DFT results

When the NH2⁻ + TiF fragmentation channel in DEA to gaseous TiF(NH2) is calculated with PBE0-D3(BJ)//ωB97X-D3(BJ) (remark: not checked against measurements), the thermodynamic energy threshold E_thr at 0 K is 3.37 eV.
When the gas-phase dissociative ionization e⁻ + SiMeBr2 → SiBr2 + CH3⁺ + 2 e⁻ is calculated with ωB97M-V//ωB97X-D3(BJ) (remark: not checked against measurements), the thermodynamic energy threshold E_thr at 0 K is 11.68 eV.
We ran PBE0-D3(BJ)//ωB97X-D3(BJ) on the ionizing collision of an electron with a free CF2Br molecule producing CF2 + Br⁺ + 2e (remark: not checked against measurements) and found that its thermodynamic energy threshold E_thr at 0 K is 13.48 eV.
When the gas-phase dissociative ionization e⁻ + EtCp → C5H4 (SMILES [C]1C=CC=C1) + C2H5⁺ + 2 e⁻ (parent molecule: ethylcyclopentadienyl radical) is calculated with ωB97M-V//ωB97X-D3(BJ) (remark: not checked against measurements), the thermodynamic energy threshold E_thr at 0 K is 12.45 eV.